{"compound": "GeSb2Se4", "space_group": "I-4m2, tetragonal", "system": "at 4 GPa", "method": "DFT-PBE", "calculated band gap [eV]": 0.0}
{"compound": "Pb2GeSe3", "space_group": "P-3m1", "system": "P-3m1 order with 33% unlike pairs", "method": "DFT-PBE", "calculated band gap [eV]": 0.3}